monoclinic HfO2 in P21/c, Ca on Hf's site next to a vacancy of O, charge 0, on the O site with 3 Hf at 2.04 to 2.14 Å, atom: Hf with 6 O at 2.02 to 2.15 Å, 2.3 Å from the defect; r2SCAN ΔSCF (remark: such values missed their lab check, which had only other elements; the frozen core may make Hf's shifts 10 to 20% too large); Hf 4f core-level binding energy shift from the defect-free crystal: 0.27 eV; Hf 4f initial-state CLS vs. defect-free bulk: 0.25 eV; core-hole screening component of the hafnium 4f XPS chemical shift vs. the defect-free crystal: 0.02 eV
a-ZrO2, reaction Zr-O + H2S → Zr-SH + H-O of one molecule with one Zr-O bond, attack at the Zr of one ZrO7 unit, 2.18 Å bond taken as typical, leaving O shared by 3 Zr at 102° and 103° to this bond; r2SCAN+rVV10 (remark: a learned potential made the glass; other bonds change too; the attacked bond doesn't fully break; a higher saddle may lie on the way); ZPE correction to the barrier measured from the separated reactants (free gas and empty glass): 0.09 eV
isolated Co adatom on Ta(110) whose top layer contains Pd at a fraction of 1/4; transition-state theory on RPBE with r2SCAN+rVV10's prefactor (remark: not checked against measurements; functionals disagree on its spin; the added element's arrangement is assumed; the prefactor is assumed, and may be tenfold off); Γ_ex per path for adatom exchange with a surface atom at 25 °C: 0.034 s⁻¹; Γ_ex per path for adatom exchange with a surface atom at 100 °C: 23 s⁻¹; Γ_ex per path for adatom exchange with a surface atom at 250 °C: 37000 s⁻¹; Γ_ex per path for adatom exchange with a surface atom at 400 °C: 2.2e+06 s⁻¹
amorphous In-Zn oxide (In:Zn = 1:5), O atom (neighbours Zn at 1.91 Å (which has 4 O), In at 2.08 Å (6 O), In at 2.13 Å (6 O)), defect-free, quenched sample 5, 1 eV broadening, energy scale calibrated to ZnO's measured peak; r2SCAN with half a core hole (remark: not checked against measurements; a learned potential made the glass); X-ray absorption cross-section σ at O K-edge peak 1 of 2: 0.86 Mb; O K-edge absorption cross section at the 2nd of 2 peaks: 1.06 Mb
α-cristobalite SiO2(101) at a hydroxyl coverage of 4.9 nm⁻² (one OH per silanol Si), reaction Zn-O-H* + AlMe3 → Zn-O-AlMe2* + CH4 (next cycle's ligand exchange; following O-H* + ZnMe2 → O-ZnMe* + CH4 and then O-ZnMe* + H2O → O-Zn(OH)* + CH4; the grafted Zn is bonded to one O and one OH of the surface), 1.63 nm² surface cell; HSE06-D3(BJ)//r2SCAN+rVV10 with a ωB97M-V cluster correction (remark: not checked against measurements); binding energy of the reactant to the surface (negative if bound): -1.85 eV; reaction energy with reactants and products at infinite separation: -2.13 eV; reaction energy from isolated reactants to adsorbed products (before desorption): -2.04 eV
amorphous indium gallium zinc oxide with an atomic ratio of In:Ga:Zn = 1:3:6, O atom (neighbours Ga at 1.89 Å (which has 5 O), Zn at 1.95 Å (4 O), Zn at 2.12 Å (4 O), Ga at 2.17 Å (4 O); 2.84 Å from the defect) at an O vacancy with one H 2.4 Å away (charge 0; as H on metal; the missing O was bonded to 1 Ga and 2 Zn; the metals nearest to the vacant site are Zn at 1.6 Å, Ga at 1.8 Å, Ga at 2.7 Å, Zn at 2.9 Å and Zn at 3.4 Å); DFT-r2SCAN (remark: not checked against measurements; a learned potential made the glass; this form is never the stable one in HSE06); ¹⁷O isotropic hyperfine coupling constant: -60.0 MHz; smallest-magnitude ¹⁷O A-tensor principal component: -46.8 MHz; intermediate-magnitude principal component of the oxygen-17 hyperfine interaction: -47.4 MHz; largest-magnitude principal value of the ¹⁷O hyperfine tensor: -85.9 MHz
HCOOH on N(CH3)2-precovered Mo(110) (4.5 N(CH3)2/nm²), 1.12 nm² surface supercell; rev-vdW-DF2 (remark: this method missed its lab check on clean surfaces; the layer rearranges into a higher form than its reference, and a lower one may exist); E_ad (negative = bound): -0.96 eV; E_ads − E_ads(clean surface), positive if weaker: 0.73 eV
(001) SnF4, reaction Sn* + 4 F* + 4 CH3OH(g) → Sn vacancy + Sn(OCH3)4(g) + 4 HF(g) at a top Sn atom (originally bonded to 6 F), surface unit cell of 1.65 nm²; ωB97M-V//r2SCAN+rVV10 (remark: r2SCAN+rVV10 missed its lab check on which materials etch); overall reaction energy per removed atom: 5.48 eV
amorphous oxide of Ga and Zn in the atomic ratio 5:1, O atom (neighbours Ga at 1.81 Å (which has 4 O), Ga at 1.82 Å (4 O), Zn at 2.07 Å (4 O); 3.41 Å from the defect) at an O vacancy (charge 0; the missing O was bonded to 2 Ga and 1 Zn; nearest metals Ga at 1.2 Å, Ga at 1.6 Å, Zn at 2.5 Å, Ga at 3.1 Å and Ga at 3.3 Å); r2SCAN with half a core hole (remark: such values missed their lab check; a learned potential made the glass); ΔE_onset (O K-edge XAS, relative to the same atom without the defect): -0.35 eV; centre-of-gravity shift of the O K-edge absorption spectrum with respect to the same atom in the defect-free cell: 0.14 eV
GaAs (F-43m) with Tl on 1.56% of the Ga sites (3.4×10²⁰ cm⁻³), periodic array of neutral dopants, at the undoped r2SCAN lattice, no spin-orbit coupling; LAK on r2SCAN geometries (remark: not checked against measurements); VBM shift upon doping, with host-core alignment: 0.022 eV; fraction of spectral weight preserved at the valence band edge: 98 %; Tl contribution to the valence band maximum: 1.1 %; dopant-induced CB edge shift (host-core reference): -0.008 eV; fraction of spectral weight preserved at the conduction band edge: 100 %; atom-projected weight of Tl at the conduction band edge E_C: 1.3 %
NbSi2(10-12) surface reaction CHC* → C2* + H* (Si-terminated slab, 11.7 at./nm² of preadsorbed Si), 1.53 nm² surface supercell; harmonic transition-state theory on optB88-vdW//rev-vdW-DF2 (remark: the same calculation in rev-vdW-DF2 missed its lab check on clean surfaces' barriers; the surface itself rearranges; the layer has a lower arrangement that the search missed; the barrier may be too high, as the path starts above the reactants' lowest state; a lower path, on which other bonds change too, may exist); log10 of the forward rate coefficient in s⁻¹ at 200 °C: -6.4; log10 of the forward rate coefficient in s⁻¹ at 300 °C: -2.8; log10 of the forward rate coefficient in s⁻¹ at 400 °C: -0.3
a-In2O3, reaction In-O + NH3 → In-NH2 + H-O of one molecule with one In-O bond, single representative site, r(In–O) = 2.15 Å, 5 O on the attacked In, 4 In on the leaving O, angles to the bond 99°/102°/107°; r2SCAN on r2SCAN+rVV10 geometries (remark: barely checked against measurements; a learned potential made the glass; other bonds change too; probably about 0.2 eV too low, to judge by coupled cluster on molecules; the search is unsure in glasses with a metal; includes the molecule's move from another atom, where it may react more easily; next to no barrier is left with zero-point energy; the attacked bond doesn't fully break); energy barrier relative to the most stable pre-reaction complex at the bond: 0.02 eV